Calculated properties

PBEsol run on Al₃CoNi₂ in P4/mmm, tetragonal finished: D(E) averaged from about 0.2 eV below to about 0.2 eV above EF = 0.488 states/eV per atom
OFR2 run on MoV2C2 in R-3m, on the lattice of ZrV2C2 finished: D(E) averaged from about 0.2 eV below to about 0.2 eV above EF = 0.855 states/eV per atom
GAM run on YAlGe in P-6m2, hexagonal (remark: doubtful: it relaxed to a cell whose proportions differ from the given one's by over 8%) finished: D(E) averaged from about 0.2 eV below to about 0.2 eV above EF = 0.419 states/eV per atom, average vF = 6.653 10⁵ m/s, directionally averaged bare plasma frequency = 5.451 eV, ħω_p,ab = 4.538 eV, ωp ∥ c = 6.925 eV, directionally averaged resistivity–mean free path product = 12.51 10⁻¹⁶ Ω m²
PBEsol run on V6CN2 in P-31m finished: D(E) averaged from about 0.2 eV below to about 0.2 eV above EF = 0.530 states/eV per atom, Hill-averaged shear modulus GH = 141.4 GPa, modulus of elasticity (Hill average) = 363.2 GPa, elastic tensor component C11 = 471.4 GPa, elastic tensor component C12 = 185.0 GPa, elastic tensor component C13 = 188.9 GPa